Calculated properties

crystal, symmetry, theory, resistivity times mean free path along worst axis [×10⁻¹⁶ Ω m²]
Ca8AgSn2, C2/m, r2SCAN, 52.1